Computed values

We ran DFT-PBEsol on HfCuGaAl in Pmmm and found that its N(E) within ~0.2 eV of EF is 0.329 states/eV per atom, its average Fermi velocity is 6.464 10⁵ m/s, its Hill shear modulus is 76.57 GPa, its isotropic Young's modulus in the Voigt–Reuss–Hill (VRH) scheme is 191.6 GPa, its Hill-averaged Poisson ratio is 0.251 and its longitudinal wave velocity of the polycrystalline aggregate is 5.038 km s⁻¹.